First-principles data

According to rVV10, monoclinic S3 Se1 V1 Zr1 (space group Pm) (under uniaxial strain of -0.75% in the [010] direction) has a net magnetization of 0.17 μB/atom. At the r2SCAN+D3(BJ) level, orthorhombic Cu1 O6 Sn3 Zn2 (space group Cmm2) (remark: doubtful) shows a net magnetization of 0.08 μB/atom.